A 2D sheet of TeSe2 (R-3m) (2 layers thick) was studied in HSE06+BSE, where its binding energy of the first direct exciton equals 0.207 eV.
pseudobrookite-type dialuminium titanium pentaoxide was studied in HSE06+BSE, where its binding energy of the first direct exciton equals 1.096 eV, its energy of the first bright exciton equals 3.917 eV and its BSE refractive index at 589 nm equals 2.054. As measured, it has a refractive index of 2.025 (at 589 nm, least principal value).
Within HSE06+BSE, LaAlSiO5 (C2/c) (remark: doubtful) is found to have a binding energy of the first direct exciton of 1.550 eV, an energy of the first bright exciton of 5.625 eV and a BSE refractive index at 589 nm of 1.893.
A 2D sheet of MoReS4 (Cm) (layer count 1) was studied in HSE06+BSE, where its binding energy of the first direct exciton equals 0.647 eV and its energy of the first bright exciton equals 0.833 eV.
Within HSE06+BSE, Ca3Nb2O8 (C2/m) is found to have a binding energy of the first direct exciton of 1.273 eV, an energy of the first bright exciton of 4.770 eV and a BSE refractive index at 589 nm of 1.988.
Within HSE06+BSE, SnO2 (tin(IV) oxide) (P6_222) is found to have a binding energy of the first direct exciton of 0.984 eV, an energy of the first bright exciton of 2.915 eV and a BSE refractive index at 589 nm of 1.892. When SnO2 (P42/mnm) is measured, the refractive index is 1.997 (at 589 nm). When SnO2 (rutile, P42/mnm) is measured, the exciton binding energy is 0.033 eV (single crystal, 1.3 K, Rydberg of series n = 2 to 5, exciton absorption series).
RbSeO4F (P-1) was studied in HSE06+BSE, where its binding energy of the first direct exciton equals 4.479 eV and its energy of the first bright exciton equals 4.089 eV.
Within HSE06+BSE, Ba5Nb4O15 (P-3m1) is found to have a binding energy of the first direct exciton of 0.594 eV, an energy of the first bright exciton of 3.688 eV and a BSE refractive index at 589 nm of 2.294.
Within G0W0+BSE, Na2TaNbO6 (R3) is found to have a binding energy of the first direct exciton of 0.521 eV and a BSE refractive index at 589 nm of 2.322.
The (010) face of CdS (cadmium(II) sulfide) (Pmmn) (6.4 Å thick) was studied in HSE06+BSE, where its binding energy of the first direct exciton equals 0.818 eV and its energy of the first bright exciton equals 1.841 eV.
Within G0W0+BSE, K3ScH4F2 (P-1) is found to have a binding energy of the first direct exciton of 2.112 eV, an energy of the first bright exciton of 4.476 eV and a BSE refractive index at 589 nm of 1.623.
Within HSE06+BSE, CaMgTe2Mo2O12 (P-4) is found to have a binding energy of the first direct exciton of 0.758 eV, an energy of the first bright exciton of 3.496 eV, a strong-absorption edge at α = 10 × 10⁴ cm⁻¹ of 3.373 eV, a reflectance R at λ = 589 nm of 15.82 % and an optical constant n at 589 nm of 2.321.
Within HSE06+BSE, a 2D sheet of ScTeI (P3m1) (2 layers thick) is found to have a binding energy of the first direct exciton of 0.383 eV.
A 2D sheet of Bi2Se2Te (R3m) (layer count 1) was studied in G0W0+BSE, where its binding energy of the first direct exciton equals 0.270 eV and its energy of the first bright exciton equals 1.492 eV.
Within HSE06+BSE, a 2D sheet of RhTeBr (P2_1/m) (layer count 1) is found to have a binding energy of the first direct exciton of 0.445 eV and an energy of the first bright exciton of 1.088 eV.
Within HSE06+BSE, a sheet of NbS2H (R3m) (1 layer) is found to have a binding energy of the first direct exciton of 0.704 eV and an energy of the first bright exciton of 3.002 eV.